{"compound": "GaN", "system": "(V_N + Zn_Ga) complex, net magnetization 1 μB (q = +1), 0 μB (q = 0)", "method": "DFT-r2SCAN", "remark": "one charge is never the lowest (negative U); such values missed their lab check", "effective phonon energy ħΩ in charge state +1, along the +1/0 configuration coordinate [meV]": 20, "structural relaxation energy of the q = 0 state from the atomic positions of the q = +1 state [eV]": 0.87, "dimensionless Huang–Rhys coupling constant S for the defect relaxing in charge state 0 from its charge +1 geometry": 32, "effective phonon energy ħΩ in charge state 0, along the +1/0 configuration coordinate [meV]": 24, "emission bandwidth at 0 K for electron capture by a center of charge +1 [eV]": 0.40}
{"compound": "bare MgO(100)", "system": "N atom (bonded to 2 C and Zr, and to Mg of the surface; one of 3 alike) of intact adsorbed ZrCp(NMe2)3, coverage 0.71 per nm²", "method": "r2SCAN ΔSCF on r2SCAN+rVV10 geometries", "remark": "not checked against measurements; a bond of the surface opens", "N 1s core-level shift (CLS) vs. gas-phase CpZr(NMe2)3 N bonded to 2 C and Zr, mean of 3 alike atoms [eV]": -0.46, "initial-state part of the N 1s shift (relative to N bonded to 2 C and Zr in gaseous ZrCp(NMe2)3, a mean over 3 such atoms) [eV]": 0.29, "final-state (screening) part of the N 1s shift (relative to N bonded to 2 C and Zr in gaseous ZrCp(NMe2)3, a mean over 3 such atoms) [eV]": -0.75}
{"compound": "amorphous In-Zn oxide (In:Zn = 2:1)", "system": "In atom (bonded to 6 O; to 5 O without the defect; 2.92 Å from the defect) at interstitial H (charge +1; as a hydroxyl; nearest metals Zn at 2.3 Å, Zn at 2.4 Å, In at 2.7 Å, Zn at 2.9 Å and In at 2.9 Å)", "method": "HSE06 on r2SCAN geometries", "remark": "such values missed their lab check, which had only other elements; a learned potential made the glass", "¹¹⁵In quadrupole coupling C_Q (eQV_zz/h) [MHz]": -177}
{"compound": "the reaction 5 Ni(CH2CHCH2)Cp(g) + 8 AlI3(g) + 5/2 H2(g) → Ni5Al3(s) + 5 AlCp(g) + 5 C2H2(g) + 12 I2(g) + 5 CH4(g)", "method": "ωB97M-V with measured sublimation enthalpies and rev-vdW-DF2's formation energy of the solid", "remark": "this method missed its lab check", "reaction enthalpy ΔH at T = 298 K [eV]": 22.41}
{"compound": "rutile TiO2", "space_group": "P42/mnm", "system": "Os on Ti's site, charge +2, spin 1, about C2h symmetry, nucleus: Os with 6 O at 1.87 to 1.95 Å, part of the defect and with the most spin", "method": "PBEsol on HSE06 geometries", "remark": "transition-metal guests' couplings missed their lab check; the orbital term is left out, and may be large; the isotropic part lacks core polarization", "¹⁸⁹Os anisotropic hyperfine parameter b (A∥ = a + 2b) [MHz]": 34.7}
{"compound": "wurtzite ZnO", "space_group": "P63mc", "system": "Ag on Zn's site next to N on O's site, charge +2, spin 1, about Cs symmetry, nucleus: Zn with 3 O at 1.91 to 1.93 Å and 1 N at 2.05 Å, 2.05 Å from the atom with the most spin", "method": "r2SCAN on HSE06 geometries", "remark": "rough, as it's sensitive to the k-mesh; the isotropic part lacks core polarization", "a_iso(⁶⁷Zn) [MHz]": 4.44, "Zn-67 anisotropic HFCC A_dip (A∥ = A_iso + 2A_dip) [MHz]": 3.47}
{"compound": "gas-phase abstraction Ti(CH3CH(CH3)O)4 + CH3 → Ti(CH3CH(CH2)O)(CH3CH(CH3)O)3 + CH4", "method": "r2SCAN-D4//ωB97X-D3(BJ)", "remark": "the same calculation in ωB97M-V missed its lab check on activation energies", "Δ‡H at 298 K (doublet PES, referenced to separated reactants) [kJ/mol]": 37.0}
{"compound": "NH2/NH-terminated β-Si3N4(0001) with 6.0 NH2 nm⁻² and 6.0 NH nm⁻²", "system": "C atom (in C3NiO3; bonded to O and Ni; one of 3 alike) of the adsorbed product of the step Ni(CO)4 → Ni(CO)3* + CO, coverage = 0.67/nm2", "method": "r2SCAN ΔSCF on r2SCAN+rVV10 geometries", "remark": "not checked against measurements; the product may have lower forms", "ΔEIS(C 1s) relative to C bonded to O and Ni in gaseous Ni(CO)4 [eV]": -1.68}